1. niobium silicide (NbSi₂) (#180), vacancy-mediated migration of indium, on Si's site, paired with a vacancy of Si: r²SCAN (remark: not checked against measurements) solute-vacancy binding energy (positive if they attract) 0.27 eV
2. vanadium aluminum carbide (V₂AlC) (#194), vacancy-mediated migration of scandium, on Al's site, paired with a vacancy of Al: r²SCAN (remark: not checked against measurements) solute-vacancy binding energy (positive if they attract) 0.00 eV
3. RhAl intermetallic (#221), vacancy-mediated migration of silicon, on Al's site, paired with a vacancy of Al: PBEsol on r²SCAN geometries (remark: not checked against measurements) solute-vacancy binding energy (positive if they attract) 0.30 eV